{"formula": "hcp niobium", "sg": "P6_3/mmc, no. 194", "xc": "ADP (force field)", "remark": "doubtful: it relaxed to a cell whose proportions differ from the given one's by over 8%", "energy relative to the bcc structure [meV/atom]": 183.6}
{"formula": "Ba2RuHgO6", "sg": "Fm-3m, no. 225", "xc": "MACE-MPA-0 (machine-learned potential)", "energy of formation [eV per atom]": -1.7}